At the PBEsol level, Ag<sub>3</sub>MnF<sub>7</sub> (010) [No. 8] (7.1 Å thick layer) shows a total magnetic moment per atom of 0.27 μ_B/atom. According to r²SCAN, neutral antisite Cu on the Ga sublattice (Cu<sub>Ga</sub>) (3-fold site) in Zr<sub>2</sub>Cu<sub>2</sub>Ga<sub>3</sub> [No. 11] (28-atom supercell, elemental reference states) has a formation energy E<sub>f</sub> of 1.30 eV. At the PBEsol level, a (10-10) film of Sc3RhNi2Sn3 (about 13 Å thick (on the ordered crystal's own axes), with Ti for the outermost Sc) shows a total magnetic moment per atom of 0.09 μ_B/atom. According to PBEsol, La<sub>3</sub>Li<sub>3</sub>Sb<sub>4</sub> [No. 220] has a cell volume per atom of 24.2 Å³/atom.